Computed values

BaGeTeO6 (P312, No. 149) by DFT-r2SCAN (remark: signs depend on the cell's orientation) → electronic part of the linear electro-optic coefficient r22 0.42 pm/V, electronic part of the linear electro-optic coefficient r41 0.00 pm/V
LaNb3O9 (C2) by DFT-r2SCAN (remark: signs depend on the cell's orientation) → electronic part of the linear electro-optic coefficient r61 0.67 pm/V, electronic part of the linear electro-optic coefficient r22 2.31 pm/V, electronic part of the linear electro-optic coefficient r43 0.93 pm/V, electronic part of the linear electro-optic coefficient r32 0.90 pm/V, electronic part of the linear electro-optic coefficient r12 0.64 pm/V, electronic part of the linear electro-optic coefficient r63 0.10 pm/V
Cs2S3 (Cmc21, No. 36) by r2SCAN and r2SCAN+rVV10 (remark: signs depend on the cell's orientation) → electronic part of the linear electro-optic coefficient r33 -9.26 pm/V, electronic part of the linear electro-optic coefficient r51 -5.14 pm/V, electronic part of the linear electro-optic coefficient r13 -4.26 pm/V, electronic part of the linear electro-optic coefficient r42 -1.30 pm/V, electronic part of the linear electro-optic coefficient r23 -1.34 pm/V
Ga4GeS7 (Pc, No. 7) by DFT-r2SCAN (remark: signs depend on the cell's orientation) → electronic part of the linear electro-optic coefficient r33 -0.87 pm/V, electronic part of the linear electro-optic coefficient r51 0.68 pm/V, electronic part of the linear electro-optic coefficient r42 0.57 pm/V, electronic part of the linear electro-optic coefficient r13 0.70 pm/V, electronic part of the linear electro-optic coefficient r31 -0.06 pm/V, electronic part of the linear electro-optic coefficient r23 0.64 pm/V
MgGa2TiO6 (R3) by DFT-r2SCAN (remark: signs depend on the cell's orientation) → electronic part of the linear electro-optic coefficient r33 -0.34 pm/V, electronic part of the linear electro-optic coefficient r11 -1.22 pm/V, electronic part of the linear electro-optic coefficient r13 0.05 pm/V, electronic part of the linear electro-optic coefficient r22 -0.14 pm/V, electronic part of the linear electro-optic coefficient r51 0.05 pm/V, electronic part of the linear electro-optic coefficient r41 0.00 pm/V
LiAsSe2 (Cc, No. 9) by DFT-r2SCAN (remark: signs depend on the cell's orientation) → electronic part of the linear electro-optic coefficient r33 -9.61 pm/V, electronic part of the linear electro-optic coefficient r23 1.19 pm/V, electronic part of the linear electro-optic coefficient r31 4.08 pm/V, electronic part of the linear electro-optic coefficient r51 -4.60 pm/V, electronic part of the linear electro-optic coefficient r53 3.90 pm/V, electronic part of the linear electro-optic coefficient r13 -4.13 pm/V
RhPSe (P213, No. 198) by DFT-r2SCAN (remark: signs depend on the cell's orientation) → electronic part of the linear electro-optic coefficient r41 0.26 pm/V
MgGa2Te2Se2 (C2, No. 5) by r2SCAN and r2SCAN+rVV10 (remark: signs depend on the cell's orientation) → electronic part of the linear electro-optic coefficient r12 3.94 pm/V, electronic part of the linear electro-optic coefficient r43 -3.38 pm/V, electronic part of the linear electro-optic coefficient r61 3.95 pm/V, electronic part of the linear electro-optic coefficient r32 -3.48 pm/V, electronic part of the linear electro-optic coefficient r52 0.64 pm/V, electronic part of the linear electro-optic coefficient r41 0.68 pm/V
ordered RuSe0.5S1.5 (P21, No. 4) by DFT-r2SCAN (remark: signs depend on the cell's orientation) → electronic part of the linear electro-optic coefficient r32 -0.13 pm/V, electronic part of the linear electro-optic coefficient r12 -0.09 pm/V, electronic part of the linear electro-optic coefficient r43 -0.13 pm/V, electronic part of the linear electro-optic coefficient r61 -0.10 pm/V, electronic part of the linear electro-optic coefficient r52 0.08 pm/V, electronic part of the linear electro-optic coefficient r41 0.08 pm/V
Ga2AlAsSe3 (Cm, No. 8) by r2SCAN and r2SCAN+rVV10 (remark: signs depend on the cell's orientation) → electronic part of the linear electro-optic coefficient r42 2.32 pm/V, electronic part of the linear electro-optic coefficient r23 2.26 pm/V, electronic part of the linear electro-optic coefficient r31 1.82 pm/V, electronic part of the linear electro-optic coefficient r53 1.85 pm/V, electronic part of the linear electro-optic coefficient r11 -2.05 pm/V, electronic part of the linear electro-optic coefficient r33 -1.17 pm/V
InAl2Sb3 (Cc) by r2SCAN and r2SCAN+rVV10 (remark: signs depend on the cell's orientation) → electronic part of the linear electro-optic coefficient r33 -3.99 pm/V, electronic part of the linear electro-optic coefficient r21 -2.78 pm/V, electronic part of the linear electro-optic coefficient r62 -2.79 pm/V, electronic part of the linear electro-optic coefficient r11 2.73 pm/V, electronic part of the linear electro-optic coefficient r23 1.95 pm/V, electronic part of the linear electro-optic coefficient r42 1.97 pm/V
Cd2ZnTe3 (Cc) by r2SCAN and r2SCAN+rVV10 (remark: signs depend on the cell's orientation) → electronic part of the linear electro-optic coefficient r33 -5.02 pm/V, electronic part of the linear electro-optic coefficient r11 3.62 pm/V, electronic part of the linear electro-optic coefficient r21 -3.56 pm/V, electronic part of the linear electro-optic coefficient r62 -3.58 pm/V, electronic part of the linear electro-optic coefficient r23 2.53 pm/V, electronic part of the linear electro-optic coefficient r42 2.57 pm/V
YAgTeSe (P21, No. 4) by r2SCAN and r2SCAN+rVV10 (remark: signs depend on the cell's orientation) → electronic part of the linear electro-optic coefficient r22 2.38 pm/V, electronic part of the linear electro-optic coefficient r43 0.73 pm/V, electronic part of the linear electro-optic coefficient r61 -1.00 pm/V, electronic part of the linear electro-optic coefficient r32 0.75 pm/V, electronic part of the linear electro-optic coefficient r12 -1.10 pm/V, electronic part of the linear electro-optic coefficient r63 -0.11 pm/V
ordered Cd0.25Zn0.75Se (Amm2, No. 38) by r2SCAN and r2SCAN+rVV10 (remark: signs depend on the cell's orientation) → electronic part of the linear electro-optic coefficient r42 -2.37 pm/V, electronic part of the linear electro-optic coefficient r23 -2.37 pm/V, electronic part of the linear electro-optic coefficient r51 2.15 pm/V, electronic part of the linear electro-optic coefficient r13 2.16 pm/V, electronic part of the linear electro-optic coefficient r33 -0.20 pm/V
RhSi3P3 (P21, No. 4) by DFT-r2SCAN (remark: signs depend on the cell's orientation) → electronic part of the linear electro-optic coefficient r22 -0.89 pm/V, electronic part of the linear electro-optic coefficient r41 -0.42 pm/V, electronic part of the linear electro-optic coefficient r63 -0.44 pm/V, electronic part of the linear electro-optic coefficient r52 -0.42 pm/V, electronic part of the linear electro-optic coefficient r12 0.08 pm/V, electronic part of the linear electro-optic coefficient r32 0.09 pm/V
TiPtSi (F-43m, No. 216) by DFT-r2SCAN (remark: signs depend on the cell's orientation) → electronic part of the linear electro-optic coefficient r41 -0.43 pm/V